Computed values

amorphous In-Ga-Zn-O (In:Ga:Zn = 1:2:1), O atom (of a hydroxyl; neighbours Ga at 1.88 Å (which has 5 O), Ga at 1.98 Å (5 O); H at 0.969 Å; 0.97 Å from the defect) at interstitial H (charge -1; as a hydroxyl; nearest metals Ga at 2.3 Å, Ga at 2.3 Å, Zn at 2.8 Å, Zn at 3.0 Å and In at 3.0 Å) | HSE06 ΔSCF on r²SCAN geometries (remark: a learned potential made the glass; metals trap two of the electrons, and in HSE06 such forms are almost never as stable as charge +1; includes a lasting rearrangement of the glass; without the cell's charged background, about 0.2 eV higher per unit of positive charge) | O 1s core-level binding energy shift relative to the O average in the defect-free film: 0.67 eV
α-cristobalite SiO2(101) with 4.9 single silanols per nm², O atom (in C4H11HfO3; bonded to C and Hf; one of 2 alike) of the adsorbed product of the step O-Hf(OEt)3* + H2O → O-Hf(OH)(OEt)2* + EtOH (earlier: Hf(OEt)4 monomer binds at O-H and loses OEt as EtOH), coverage 0.61 per nm² | HSE06 ΔSCF on r²SCAN+rVV10 geometries (remark: not checked against measurements; the product may have lower forms) | core-level O 1s binding-energy shift (relative to O bonded to C and Hf in gaseous Hf(OEt)4, a mean over 4 such atoms): 0.38 eV
a-InGaO (In:Ga = 1:5), O atom (neighbours Ga at 1.86 Å (which has 4 O), Ga at 1.92 Å (5 O), In at 2.12 Å (5 O); 3.59 Å from the defect) at an O vacancy (charge 0; the missing O was bonded to 1 In and 2 Ga; nearest metals Ga at 1.5 Å, In at 1.8 Å, Ga at 2.3 Å, Ga at 3.2 Å and Ga at 3.4 Å) | r²SCAN ΔSCF (remark: not checked against measurements; a learned potential made the glass) | O 1s core-level binding energy shift relative to the O average in the defect-free film: -0.15 eV
amorphous ZrO2/amorphous Al2O3 heterostructure, O atom (bonded to 3 Al at 1.80 to 1.95 Å and 1 Zr at 2.49 Å; 2.2 Å from the defect's centre; 1.8 Å into the amorphous Al2O3 from the interface) at an O vacancy (charge 0; 3.0 Å into the amorphous Al2O3 from the interface) in a stack | HSE06 ΔSCF (remark: atoms' shifts narrowly missed their lab check; one small model of the interface; includes this model's interface dipole) | ΔEB(O 1s) referenced to the average line position inside the a-ZrO2 layer without the defect: 0.52 eV
chlorinated α-phase Al2O3(0001) bearing 5.1 terminal chlorine (Cl) and 5.1 bridging OH groups per nm², O atom (in C4H10AlO; bonded to C and Al, and to Al of the surface) of the adsorbed product of the step O-H* + AlMe2(OiPr) → O-AlMe(OiPr)* + CH4, surface coverage 0.73 nm⁻² | r²SCAN ΔSCF on r²SCAN+rVV10 geometries (remark: not checked against measurements; the product may have lower forms) | O 1s CLS vs. the central O of C–O–Al in gaseous Me2AlOiPr: 1.88 eV | initial-state part of the O 1s shift (relative to O bonded to C and Al in gaseous AlMe2(OiPr)): 2.92 eV | final-state (screening) part of the O 1s shift (relative to O bonded to C and Al in gaseous AlMe2(OiPr)): -1.04 eV
amorphous Al2O3/amorphous InGaZnO4 heterostructure, O atom (bonded to 3 Al at 1.75 to 2.02 Å; 2.8 Å from the defect's centre; 3.1 Å into the amorphous Al2O3 from the interface) at an O vacancy (charge 0; 2.0 Å into the amorphous Al2O3 from the interface) in a stack | r²SCAN ΔSCF on HSE06 geometries (remark: atoms' shifts narrowly missed their lab check; one small model of the interface; includes a wider rearrangement of the stack; not converged with the cell's size) | ΔEB(O 1s) referenced to the average line position inside the a-Al2O3 layer without the defect: 0.04 eV
orthorhombic Hf0.5Zr0.5O2 MIM structure (W(001) electrodes, O excess of 6.0 atoms/nm²), O atom (bonded to 1 Si at 1.70 Å, 2 Hf at 2.19 to 2.28 Å and 1 Zr at 2.33 Å; bonded to the added Si; 4.4 Å into the orthorhombic Hf0.5Zr0.5O2 from the electrode's outer plane that the polarization points towards) at Si on Zr's site (3.5 Å into the orthorhombic Hf0.5Zr0.5O2 from the electrode's outer plane that the polarization points towards) in a stack | LAK ΔSCF on r²SCAN geometries (remark: atoms' shifts narrowly missed their lab check; one small model of the interface; the stack has a lower, rebuilt form; atoms move off their sites) | O 1s binding energy shift with respect to the same atom without the defect: 1.82 eV
bare MgO(100), O atom (bonded to C, and to Mg of the surface; one of 2 alike) of intact adsorbed CoCp(CO)2, coverage 0.71 per nm² | HSE06 ΔSCF on r²SCAN+rVV10 geometries (remark: not checked against measurements; less sure, as electrons probably drifted into a level that the hole pulls down) | core-level O 1s binding-energy shift (relative to O bonded to C in gaseous CoCp(CO)2): -0.35 eV
SiO2 on Si0.5Ge0.5(001) strained to Si, O atom (bonded to 3 Si at 1.76 to 1.87 Å; 2.6 Å from the defect's centre; 1.6 Å into the Si0.5Ge0.5 from the interface) at interstitial H (charge +1; 0.4 Å into the amorphous SiO2 from the interface) in a stack | r²SCAN ΔSCF on HSE06 geometries (remark: atoms' shifts narrowly missed their lab check; one small model of the interface; the alloy is an ordered stand-in; includes a wider rearrangement of the stack; a final state kept from drawing electrons into an empty level; includes this model's interface dipole) | ΔEB(O 1s) referenced to the average line position inside the a-SiO2 layer without the defect: 0.45 eV
amorphous Hf0.5Zr0.5O2/amorphous SiO2 heterostructure, O atom (bonded to 1 Si at 1.61 Å and 1 Zr at 1.94 Å with an angle of 136°; 2.8 Å from the defect's centre; 0.4 Å into the amorphous SiO2 from the interface) at an O vacancy (charge 0; 0.3 Å into the amorphous Hf0.5Zr0.5O2 from the interface) in a stack | r²SCAN ΔSCF on HSE06 geometries (remark: atoms' shifts narrowly missed their lab check; one small model of the interface) | O 1s binding energy shift with respect to the same atom without the defect: -0.15 eV
amorphous In-Ga-Zn-O (In:Ga:Zn = 5:1:6), O atom (neighbours Zn at 2.00 Å (which has 5 O), In at 2.11 Å (6 O), In at 2.15 Å (5 O), In at 2.28 Å (6 O)), pristine structure from quench run 5 | HSE06 ΔSCF on r²SCAN geometries (remark: not checked against measurements; a learned potential made the glass) | O 1s core-level binding energy shift relative to the O average in the defect-free film: -0.41 eV
amorphous HfO2 on amorphous SiO2, O atom (bonded to 1 Si at 1.59 Å and 1 Hf at 2.08 Å with an angle of 131°; 2.5 Å from the defect's centre; 0.5 Å into the amorphous SiO2 from the interface) at interstitial H (charge -1; 0.4 Å into the amorphous SiO2 from the interface) in a stack | HSE06 ΔSCF (remark: atoms' shifts narrowly missed their lab check; one small model of the interface; includes a wider rearrangement of the stack) | O 1s binding energy shift with respect to the same atom without the defect: -0.15 eV
amorphous In-Ga-Zn-O (In:Ga:Zn = 10:1:1), O atom (of a hydroxyl; neighbours In at 2.19 Å (which has 6 O), In at 2.20 Å (4 O); H at 0.992 Å; 0.99 Å from the defect) at interstitial H (charge -1; as a hydroxyl; nearest metals In at 2.7 Å, In at 2.8 Å, In at 2.8 Å, In at 3.0 Å and In at 3.0 Å) | r²SCAN ΔSCF (remark: a learned potential made the glass; metals trap two of the electrons, and in HSE06 such forms are almost never as stable as charge +1; includes a lasting rearrangement of the glass; without the cell's charged background, about 0.2 eV higher per unit of positive charge) | O 1s core-level binding energy shift relative to the O average in the defect-free film: 0.53 eV
hexagonal lanthana, substitutional Ge on the La site (GeLa), charge -3, atom: O with 3 La at 2.28 to 2.33 Å, 2.5 Å from the defect | PBEsol ΔSCF on r²SCAN geometries (remark: such values missed their lab check) | O 1s core-level shift relative to the same site in the perfect crystal: -0.74 eV | ΔEB(O 1s) relative to the perfect-crystal O site average: -0.61 eV
amorphous In-Ga-Zn-O (In:Ga:Zn = 4:2:3), O atom (neighbours Ga at 1.83 Å (which has 4 O), Zn at 2.00 Å (4 O), In at 2.11 Å (5 O); 2.72 Å from the defect) at an O vacancy (charge 0; the missing O was bonded to 2 In and 2 Zn; nearest metals Zn at 1.8 Å, In at 1.9 Å, Zn at 2.1 Å, In at 2.4 Å and Ga at 3.4 Å) | r²SCAN ΔSCF (remark: not checked against measurements; a learned potential made the glass) | O 1s core-level binding energy shift relative to the O average in the defect-free film: -0.34 eV
W(110)–monoclinic HfO2(010)–W(110) junction with O added at an areal density of 5.6 nm⁻², O atom (bonded to 2 W at 2.08 to 2.23 Å, 1 Hf at 2.17 Å and 1 La at 2.79 Å; bonded to the added La; 1.7 Å into the monoclinic HfO2(010) from the electrode's outer plane) at La on Hf's site (2.7 Å into the monoclinic HfO2(010) from the electrode's outer plane) in a stack | r²SCAN ΔSCF (remark: atoms' shifts narrowly missed their lab check; one small model of the interface; includes a wider rearrangement of the stack; atoms move off their sites) | O 1s binding energy shift with respect to the same atom without the defect: -0.59 eV